a-O60La40, Sc_La center by DFT-HSE06 (remark: this method missed its lab check; a learned potential made the glass) → standard deviation over sites of the vertical charge transition level above the VBM, charge +1 to 0 0.50 eV
amorphous Al39Hf37Mg24 oxide by r²SCAN+rVV10 (remark: a learned potential made the glass) → average BEC of Al 2.85 e, average BEC of Hf 4.66 e, average BEC of Mg 2.10 e, average BEC of O -2.14 e
amorphous Si56Ca32Al12 oxide by r²SCAN+rVV10 (remark: a learned potential made the glass) → mass density (ρ) 2.66 g/cc
amorphous Hf2Si2O5N2, O on N's site by DFT-HSE06 (remark: this method missed its lab check in oxides; a learned potential made the glass; only 3 of 6 sites gave a value) → standard deviation over sites of the vertical charge transition level above the VBM, charge 0 to +1 0.38 eV
amorphous Ga8Se62S30 by r²SCAN with HSE06's shift (remark: a learned potential made the glass) → index of refraction (n) for 1550 nm light 2.499
a-Hf0.5Ba0.24Si0.18La0.08O0.82N0.6 by r²SCAN+rVV10 (remark: a learned potential made the glass) → harmonic cV at 100 K 0.137 J g⁻¹ K⁻¹, harmonic cV at 150 K 0.189 J g⁻¹ K⁻¹, harmonic cV at 200 K 0.230 J g⁻¹ K⁻¹, harmonic cV at 250 K 0.261 J g⁻¹ K⁻¹, harmonic cV at room temperature 0.285 J g⁻¹ K⁻¹, harmonic cV at 400 K 0.316 J g⁻¹ K⁻¹
a-Si0.55La0.26Zr0.19O1.03N0.56 by r²SCAN+rVV10 (remark: a learned potential made the glass) → average BEC of La 4.13 e, average BEC of N -2.55 e, average BEC of O -2.23 e, average BEC of Si 3.26 e, average BEC of Zr 4.53 e
amorphous Si35N33H21C11 at 2.278 g/cm³ by r²SCAN+rVV10 (remark: a learned potential made the glass) → harmonic cV at 100 K 0.199 J g⁻¹ K⁻¹, harmonic cV at 150 K 0.366 J g⁻¹ K⁻¹, harmonic cV at 200 K 0.526 J g⁻¹ K⁻¹, harmonic cV at 250 K 0.670 J g⁻¹ K⁻¹, harmonic cV at room temperature 0.794 J g⁻¹ K⁻¹, harmonic cV at 400 K 0.984 J g⁻¹ K⁻¹
a-(HfO2)0.5(MgO)0.28(ZrO2)0.22 by r²SCAN+rVV10 (remark: a learned potential made the glass; this method failed its lab check; its conductivities tend to be low) → Allen–Feldman thermal conductivity κAF at room temperature 0.883 W/(m·K), heat diffusivity at room temperature 0.344 mm²/s
a-Ge18Te44Se38 (at.%) by r²SCAN+rVV10 (remark: a learned potential made the glass) → harmonic cV at 500 K 0.247 J g⁻¹ K⁻¹, harmonic cV at 600 K 0.249 J g⁻¹ K⁻¹
W51Hf39Ni10 metallic glass (at.%) by DFT-r2SCAN (remark: a learned potential made the glass; some cells are partly ordered) → harmonic cV at 100 K 0.110 J g⁻¹ K⁻¹, harmonic cV at 150 K 0.128 J g⁻¹ K⁻¹, harmonic cV at 200 K 0.136 J g⁻¹ K⁻¹, harmonic cV at 250 K 0.140 J g⁻¹ K⁻¹, harmonic cV at room temperature 0.142 J g⁻¹ K⁻¹, harmonic cV at 400 K 0.144 J g⁻¹ K⁻¹
amorphous Al52Hf48 oxide by DFT-r2SCAN (remark: a learned potential made the glass) → static relative permittivity 13.044
a-Ag20Si23S57 (at.%) by r²SCAN+rVV10 (remark: a learned potential made the glass) → harmonic cV at 500 K 0.507 J g⁻¹ K⁻¹, harmonic cV at 600 K 0.516 J g⁻¹ K⁻¹
amorphous As30Se59Te11 by r²SCAN with HSE06's shift (remark: a learned potential made the glass) → index of refraction (n) for 1550 nm light 3.034
a-Ge25Sb9Te5Se61 (at.%) by DFT-r2SCAN (remark: a learned potential made the glass) → static relative permittivity 11.186
a-Si0.84Sr0.16O0.36N0.98 by r²SCAN+rVV10 (remark: a learned potential made the glass) → harmonic cV at 100 K 0.195 J g⁻¹ K⁻¹, harmonic cV at 150 K 0.321 J g⁻¹ K⁻¹, harmonic cV at 200 K 0.433 J g⁻¹ K⁻¹, harmonic cV at 250 K 0.530 J g⁻¹ K⁻¹, harmonic cV at room temperature 0.611 J g⁻¹ K⁻¹, harmonic cV at 400 K 0.732 J g⁻¹ K⁻¹
a-(Al2O3)0.3(Ta2O5)0.238(TiO2)0.462 by r²SCAN+rVV10 (remark: a learned potential made the glass) → mass density (ρ) 5.29 g/cc
a-Si0.54La0.38Sc0.08O1.24N0.35 by a learned potential → mass density (ρ) 4.377 g/cc, atomic number density 70.987 atoms/nm³, coordination number averaged over all cations 5.385
a-(SiO2)0.711(Al2O3)0.111(TiO2)0.178 by r²SCAN+rVV10 (remark: a learned potential made the glass) → mass density (ρ) 2.55 g/cc
amorphous Si3N4, interstitial Ag, mean over sites by DFT-HSE06 (remark: this method failed its lab check in oxides; a learned potential made the glass; only 1 of 6 sites gave a value) → Hubbard correlation energy U_eff of the center with charge +2 0.67 eV, Hubbard correlation energy U_eff of the center with charge +1 3.28 eV
a-Al0.89La0.11O0.7N0.53 by r²SCAN+rVV10 (remark: a learned potential made the glass) → mass density (ρ) 3.62 g/cc
amorphous Ge38As29Se33 by r²SCAN+rVV10 (remark: a learned potential made the glass; this method failed its lab check; its conductivities tend to be low) → thermal conductivity (Allen-Feldman, 100 K) 0.174 W/(m·K), thermal conductivity (Allen-Feldman, 150 K) 0.187 W/(m·K), thermal conductivity (Allen-Feldman, 200 K) 0.193 W/(m·K), thermal conductivity (Allen-Feldman, 250 K) 0.196 W/(m·K), thermal conductivity (Allen-Feldman, 400 K) 0.199 W/(m·K), thermal conductivity (Allen-Feldman, 500 K) 0.200 W/(m·K)
a-Ni54Si34B12 (at.%) by DFT-r2SCAN (remark: a learned potential made the glass) → harmonic cV at 500 K 0.551 J g⁻¹ K⁻¹, harmonic cV at 600 K 0.561 J g⁻¹ K⁻¹
amorphous Zr2Al2O7, P on Al's site by DFT-HSE06 (remark: this method failed its lab check; a learned potential made the glass) → standard deviation of the (0/-1) charge transition level above the VBM across sites 0.43 eV, standard deviation of the (+2/0) charge transition level above the VBM across sites 0.33 eV